Computed values

1. monoclinic W$_2$AlGaS$_8$ in Cm, No. 8: rev-vdW-DF2 density of states within about 0.4 eV of the Fermi energy 0.185 states/eV per atom
2. In3AlP2 in Ibam: r²SCAN+SOC density of states within about 0.4 eV of the Fermi energy 0.251 states/eV per atom